{"compound": "LiCo5", "space_group": "C2/m", "method": "DFT (r2SCAN)", "net magnetic moment μ [μB per atom]": 1.54}
{"compound": "NaTlTaF7", "space_group": "Cmcm", "method": "DFT (r2SCAN)", "net magnetic moment μ [μB per atom]": 0.00}
{"compound": "cubic Li3N", "method": "hybrid DFT (HSE06)", "net magnetic moment μ [μB per atom]": 0.00}
{"compound": "GdYAl2O6", "space_group": "P21/m", "method": "DFT (r2SCAN)", "net magnetic moment μ [μB per atom]": 0.00}
{"compound": "Pb2SnIF5", "space_group": "P4mm", "method": "optB86b-vdW", "net magnetic moment μ [μB per atom]": 0.00}
{"compound": "alpha-LaB3O6", "method": "DFT (r2SCAN)", "net magnetic moment μ [μB per atom]": 0.00}
{"compound": "TlGdCu2F8 (thallium gadolinium copper fluoride)", "space_group": "I422, #97", "method": "DFT (r2SCAN)", "net magnetic moment μ [μB per atom]": 0.75}
{"compound": "ordered GaAs0.5P0.5", "space_group": "P3m1, #156", "method": "hybrid DFT (HSE06)", "net magnetic moment μ [μB per atom]": 0.00}
{"compound": "intermetallic Li2MgZn2", "space_group": "P41212, #92", "method": "DFT (r2SCAN)", "net magnetic moment μ [μB per atom]": 0.00}
{"compound": "BH3", "space_group": "P63/m", "method": "r2SCAN+rVV10", "net magnetic moment μ [μB per atom]": 0.00}
{"compound": "TiTaVB6", "space_group": "P-6m2", "method": "DFT (r2SCAN)", "net magnetic moment μ [μB per atom]": 0.00}
{"compound": "ordered HfSe1.5S0.5", "space_group": "P-3m1, #164", "method": "r2SCAN+rVV10", "net magnetic moment μ [μB per atom]": 0.00}
{"compound": "RbTlGeO4", "space_group": "I-4, #82", "method": "hybrid DFT (HSE06)", "net magnetic moment μ [μB per atom]": 0.00}
{"compound": "LuAgOTe", "space_group": "P4/nmm, #129", "method": "r2SCAN+rVV10", "net magnetic moment μ [μB per atom]": 0.00}
{"compound": "Fr2CoO3 (francium cobalt oxide)", "space_group": "Cm, #8", "method": "r2SCAN+U", "net magnetic moment μ [μB per atom]": 0.00}
{"compound": "Ba3Mg4Cu2Ge6 (barium magnesium copper germanide)", "space_group": "I4/mmm, #139", "method": "DFT (r2SCAN)", "net magnetic moment μ [μB per atom]": 0.00}